DFT results

With r²SCAN+rVV10, we obtain for Pb2ZrTiO6 (PZT 50/50) (space group P4mm, tetragonal) (+2.4% biaxial strain parallel to (001)) a theoretical direct gap Eg,dir of 2.206 eV.